single Al adatom on Si(111), with one CH3 on each top Si atom, non-reacted adsorption configuration | HSE06+D3(BJ)//r²SCAN+rVV10 (remark: the same calculation in r2SCAN+rVV10 missed its lab check) | binding energy against the free atom (positive if bound) 0.35 eV
single In adatom on α-cristobalite SiO2(101) with 4.9 single silanols per nm², non-reacted adsorption configuration | PBEsol (remark: the same calculation in r2SCAN+rVV10 missed its lab check) | binding energy against the free atom (positive if bound) 0.60 eV
a single Co adatom on bare TiN(111), ending in Ti, unreacted with the surface | PBEsol (remark: the same calculation in r2SCAN+rVV10 missed its lab check; includes a change of the slab's own moment; the program warned about an electronic state; the slab's magnetism may be an artefact) | binding energy against the free atom (positive if bound) 5.19 eV